Simulation summary

Calculations on an O atom (bonded to 3 Ga; 2.97 Å from the defect) at an O vacancy (charge +2; the missing O was bonded to 3 Ga; nearest metals Ga at 2.3 Å, Ga at 2.3 Å, Ga at 2.9 Å, Ga at 3.0 Å and Zn at 3.3 Å) in amorphous gallium zinc oxide with an atomic Ga:Zn ratio of 5:1 with LAK on r2SCAN geometries (remark: such values missed their lab check; a learned potential made the glass; includes a lasting rearrangement of the glass; the sign means little, as η is near 1) yield a quadrupole coupling C_Q of ¹⁷O of -4.31 MHz.